Simulation summary

SiCl4 adsorbed on Ru/Si-terminated CsCl-type RuSi(110) precovered with 3.1 PF3 per nm² (cell cross-section 0.97 nm^2) was studied in rev-vdW-DF2, where its net charge of the adsorbed species by Bader analysis equals 0.01 e, its adsorption-induced work function change equals 0.00 eV and its highest adsorbate normal-mode frequency (harmonic approximation) equals 589 cm-1.
Within rev-vdW-DF2, SiH2Cl2 adsorbed on Ni-terminated δ-Ni2Si(100) (axes b < a < c) precovered with 22.9 Ni per nm² (cell cross-section 1.05 nm^2) (remark: an adsorbed state may be short-lived; it may split as it lands) is found to have a net charge of the adsorbed species by Bader analysis of 0.02 e, an adsorption-induced work function change of -0.84 eV and a highest adsorbate normal-mode frequency (harmonic approximation) of 2217 cm-1.
Within r2SCAN+rVV10, HBr/InAs(110), clean surface (undissociated, 0.64 molecules/nm²) (remark: at best metastable, as a reacted form is lower in r2SCAN+rVV10) is found to have a net charge of the adsorbed species by Bader partitioning of 0.02 e and a vacuum level shift upon adsorption of -0.26 eV.
Within rev-vdW-DF2, CH$_3$CCHCCH$_2$* on Al-terminated NiAl(100) is found to have a net charge of the adsorbed species by Bader analysis of -2.88 e, a work-function difference between the surface with and without the adsorbate, one adsorbate per 1.0 nm² of -0.19 eV and a highest adsorbate normal-mode frequency (harmonic approximation) of 2951 cm-1.
Within r2SCAN+rVV10, W(NtBu)2(NMe2)2 adsorbed on bare bixbyite Y2O3(111) (undissociated, 0.52 molecules/nm²) is found to have a net charge of the adsorbed species by Bader partitioning of -0.17 e and a vacuum level shift upon adsorption of -0.51 eV.
BH$_2$ adsorbed on Ru(10$\bar{1}$5) already carrying 11.8 B adatoms per square nanometre (cell cross-section 1.35 nm^2) was studied in rev-vdW-DF2, where its net charge of the adsorbed species by Bader analysis equals -0.10 e, its adsorption-induced work function change equals 0.02 eV and its highest adsorbate normal-mode frequency (harmonic approximation) equals 2517 cm-1.
Within r2SCAN+rVV10, H$_2$Se adsorbed at the bare ($\bar{1}$11) face of monoclinic HfO$_2$ (undissociated, 0.76 molecules/nm²) (remark: at best metastable, as a reacted form is lower in r2SCAN+rVV10) is found to have a net charge of the adsorbed species by Bader partitioning of 0.05 e and a vacuum level shift upon adsorption of -0.28 eV.
Si$_2$H$_6$ adsorbed on the Mo(321) surface precovered with 3.0 × 10^14 (CH$_3$)$_3$CN/cm² (cell cross-section 1.67 nm^2) was studied in rev-vdW-DF2 (remark: an adsorbed state may be short-lived; only a state on top of the layer, and a chemisorbed one may have been missed; it may split as it lands; the layer has a lower arrangement that the search missed), where its net charge of the adsorbed species by Bader analysis equals 0.00 e, its adsorption-induced work function change equals 0.05 eV and its highest adsorbate normal-mode frequency (harmonic approximation) equals 2161 cm-1.
Within rev-vdW-DF2, Al(N(CH3)2) adsorbed on Al/Rh-terminated RhAl(110) precovered with 11.9 Al per nm² (1.01 nm² cell) is found to have a net charge of the adsorbed species by Bader analysis of -0.26 e, an adsorption-induced work function change of -0.82 eV and a highest adsorbate normal-mode frequency (harmonic approximation) of 2991 cm-1.
TaH3(NH3)Cp2 adsorbed on N-terminated ε-TaN(10-11) was studied in rev-vdW-DF2 (remark: an adsorbate's ring lies on the surface, and has nearly left its metal; some starts fell apart, so it may be short-lived), where its net charge of the adsorbed species by Bader analysis equals -0.67 e, its work-function difference between the surface with and without the adsorbate, one adsorbate per 1.96 nm² equals -0.71 eV and its highest adsorbate normal-mode frequency (harmonic approximation) equals 3440 cm-1.
Si$_2$H$_6$ on Si-terminated NbSi$_2$(10$\bar{1}$2) with 6.5 Br atoms per nm² preadsorbed (cell cross-section 1.53 nm^2) was studied in rev-vdW-DF2 (remark: the surface itself rearranges; an adsorbed state may be short-lived), where its net charge of the adsorbed species by Bader analysis equals -0.01 e, its adsorption-induced work function change equals 0.02 eV and its highest adsorbate normal-mode frequency (harmonic approximation) equals 2167 cm-1.
Si$_3$H$_8$ on Si-terminated NiSi$_2$(111) with 15.6 Ni atoms per nm² preadsorbed (cell cross-section 1.15 nm^2) was studied in rev-vdW-DF2 (remark: an adsorbate has partly split; it may split as it lands), where its net charge of the adsorbed species by Bader analysis equals 0.19 e, its adsorption-induced work function change equals 0.08 eV and its highest adsorbate normal-mode frequency (harmonic approximation) equals 2091 cm-1.
Within r2SCAN+rVV10, CoCp2 adsorbed on bare Al(111) (undissociated, 0.91 molecules/nm²) (remark: some Bader basins are ill defined) is found to have a net charge of the adsorbed species by Bader partitioning of 0.15 e.
EtOH adsorbed on β-Si3N4(0001) with 6.0 Si-H and 6.0 NH per nm² (undissociated, 0.67 molecules/nm²) was studied in r2SCAN+rVV10, where its net charge of the adsorbed species by Bader partitioning equals -0.02 e and its vacuum level shift upon adsorption equals -0.12 eV.
Within rev-vdW-DF2, iridium cyclopentadienyl cyclo-CH$_2$CH$_2$CHCHCH$_2$CHCHCH adsorbate on the Ir(100) surface (remark: an adsorbate's ring lies on the surface, and has nearly left its metal) is found to have a net charge of the adsorbed species by Bader analysis of -0.30 e, a work-function difference between the surface with and without the adsorbate, one adsorbate per 1.86 nm² of -1.34 eV and a highest adsorbate normal-mode frequency (harmonic approximation) of 3043 cm-1.
Within r2SCAN+rVV10, pyridine adsorbed on fluorinated hexagonal La2O3(0001), with 15.0 F per nm² (coverage 0.83 per nm², intact) (remark: one of several forms of this termination; the surface is metastable, as it has a lower form) is found to have a net charge of the adsorbed species by Bader partitioning of 0.08 e and a vacuum level shift upon adsorption of -1.17 eV.
adsorbed CH$_2$CH on the silicon-terminated (210) surface of HfSi (indexed with b < c < a) was studied in rev-vdW-DF2, where its net charge of the adsorbed species by Bader analysis equals -1.35 e, its work-function difference between the surface with and without the adsorbate, one adsorbate per 1.07 nm² equals -0.03 eV and its highest adsorbate normal-mode frequency (harmonic approximation) equals 3060 cm-1.
Within rev-vdW-DF2, SiH2Cl adsorbed on Si-terminated IrSi(011) (axes b < a < c) precovered with 7.6 Si per nm² (1.57 nm² cell) is found to have a net charge of the adsorbed species by Bader analysis of 0.00 e, an adsorption-induced work function change of 0.14 eV and a highest adsorbate normal-mode frequency (harmonic approximation) of 2165 cm-1.
OH adsorbed on the (111) face of rhodium already covered with 1.3 cyclopentadienyl ligands per square nanometer (cell cross-section 1.57 nm^2) was studied in rev-vdW-DF2, where its net charge of the adsorbed species by Bader analysis equals -0.46 e, its adsorption-induced work function change equals -0.03 eV and its highest adsorbate normal-mode frequency (harmonic approximation) equals 3543 cm-1.
Within rev-vdW-DF2, Cu(CH3CH(CH3)NC(CH3)NC(CH3)CH3) adsorbed on Al/Cu-terminated θ-CuAl2(101) is found to have a net charge of the adsorbed species by Bader analysis of -2.11 e, a work-function difference between the surface with and without the adsorbate, one adsorbate per 1.88 nm² of -0.64 eV and a highest adsorbate normal-mode frequency (harmonic approximation) of 3150 cm-1.
Cl2 adsorbed on hydroxylated wurtzite ZnO(0001), with 5.6 bridging OH per nm² (coverage 0.92 per nm², intact) was studied in r2SCAN+rVV10 (remark: partly dissociated, with a bond stretched by over 18%; the slab has an unscreened polarization field; at best metastable, as a reacted form is lower in r2SCAN+rVV10; a bond of the surface opens), where its net charge of the adsorbed species by Bader partitioning equals -0.42 e and its vacuum level shift upon adsorption equals 0.74 eV.
Within rev-vdW-DF2, the Si$_2$H$_6$ adsorbate on the CoSi(100) slab with mixed Co–Si termination and a pre-existing adlayer of 3.4 CO units per nm² (cell cross-section 1.17 nm^2) (remark: it may split as it lands) is found to have a net charge of the adsorbed species by Bader analysis of 0.02 e, an adsorption-induced work function change of 0.04 eV and a highest adsorbate normal-mode frequency (harmonic approximation) of 2111 cm-1.
Within rev-vdW-DF2, SiH$_3$SiHSiH$_3$/PtSi(011) (b < a < c setting, Si-terminated) with 6.3 Cl/nm² preadsorbed (cell cross-section 1.58 nm^2) is found to have a net charge of the adsorbed species by Bader analysis of 0.31 e, an adsorption-induced work function change of 0.01 eV and a highest adsorbate normal-mode frequency (harmonic approximation) of 2182 cm-1.
Within r2SCAN+rVV10, GaMe3 adsorbed on TiN(111), with a full layer of F in the places of the next N (undissociated, 1.08 molecules/nm²) (remark: an idealized termination) is found to have a net charge of the adsorbed species by Bader partitioning of 0.03 e and a work function change upon adsorption of 0.15 eV.
Within r2SCAN+rVV10, H$_2$O$_2$ on fluorinated cubic bixbyite In$_2$O$_3$(111) with F_br at 3.4 nm⁻² (undissociated, 0.56 molecules/nm²) is found to have a net charge of the adsorbed species by Bader partitioning of 0.00 e and a vacuum level shift upon adsorption of 0.18 eV.
Within r2SCAN+rVV10, adsorbed CH$_4$ on rutile GeO$_2$(110) after fluorination to 5.6 terminal plus 5.6 bridging F per nm² (undissociated, 0.93 molecules/nm²) is found to have a net charge of the adsorbed species by Bader partitioning of 0.02 e and a vacuum level shift upon adsorption of -0.06 eV.
CH2 adsorbed on Si-terminated CoSi2(111) precovered with 5.4 CH3 per nm² (1.12 nm² cell) was studied in rev-vdW-DF2 (remark: the surface itself rearranges), where its net charge of the adsorbed species by Bader analysis equals -0.93 e, its adsorption-induced work function change equals 0.02 eV and its highest adsorbate normal-mode frequency (harmonic approximation) equals 3070 cm-1.
atomic H coadsorbed with a pre-existing N(CH$_3$)$_2$ adlayer (3.9 nm⁻²) on Si-terminated TaSi$_2$(10$\bar{1}$2) (cell cross-section 1.53 nm^2) was studied in rev-vdW-DF2 (remark: the surface itself rearranges), where its net charge of the adsorbed species by Bader analysis equals -0.51 e, its adsorption-induced work function change equals -0.05 eV and its highest adsorbate normal-mode frequency (harmonic approximation) equals 1293 cm-1.
Within rev-vdW-DF2, Ru(cyclo[CCHCHCHCHCH])(chd) adsorbed on Al/Ru-terminated RuAl(110) (chd: 1,3-cyclohexadiene) (remark: an adsorbate's ring lies on the surface, and has nearly left its metal) is found to have a net charge of the adsorbed species by Bader analysis of -0.88 e, a work-function difference between the surface with and without the adsorbate, one adsorbate per 1.77 nm² of -0.74 eV and a highest adsorbate normal-mode frequency (harmonic approximation) of 3094 cm-1.
CH$_3$NH adsorbed on Al-terminated D023-ZrAl$_3$(110) was studied in rev-vdW-DF2, where its net charge of the adsorbed species by Bader analysis equals -0.90 e, its work-function difference between the surface with and without the adsorbate, one adsorbate per 1.47 nm² equals -0.37 eV and its highest adsorbate normal-mode frequency (harmonic approximation) equals 3325 cm-1.
Within r2SCAN+rVV10, Hf(NMe2)4 adsorbed on bare 4H-SiC(11-20) (undissociated, 0.93 molecules/nm²) (remark: partly dissociated, with a bond stretched by over 18%) is found to have a net charge of the adsorbed species by Bader partitioning of -0.40 e and a vacuum level shift upon adsorption of -2.45 eV.
atomic Cl adsorbed on Ni/Si-terminated NiSi(111) precovered with 1.7 CH2CHCH2 per nm² (1.16 nm² cell) was studied in rev-vdW-DF2, where its net charge of the adsorbed species by Bader analysis equals -0.75 e, its adsorption-induced work function change equals 0.19 eV and its highest adsorbate normal-mode frequency (harmonic approximation) equals 304 cm-1.